Formula  Space group  System  Theory  Phonon frequency at 50% of cumulative κ_lat (grain size 100 nm) [cm^-1]  Phonon frequency at 90% of cumulative κ_lat (grain size 100 nm) [cm^-1]
BaNd2O4  Pnma, No. 62  T/K = 300  r2SCAN  67  157
KNaThF6  P-3, No. 147  T/K = 300  r2SCAN  44  233
Cs5Nb2S4Br9  Immm, No. 71  T/K = 300  r²SCAN+rVV10  24  59
olivine-type Mg2GeS4  -  T/K = 300  r2SCAN  68  170
GdBi2O4Cl  P4/mmm, No. 123  T/K = 600  r2SCAN  69  336
spinel MgRh2O4  Fd-3m  at 300 K  r2SCAN  118  228
cobaltite (CoAsS)  -  T/K = 300  r2SCAN  128  246
ThWO4(TeO3)  P21/c  at 300 K  r2SCAN  71  367
Sr3ScIrO6  R-3c, No. 167  T/K = 600  r2SCAN  85  276
Ca3Co(CN)3  P63/m  at 300 K  r2SCAN  71  199
Sr2Mg(BO3)2  C2/m, No. 12  T/K = 600  r2SCAN  84  323
marokite (CaMn2O4)  -  T/K = 300  r²SCAN+U  116  456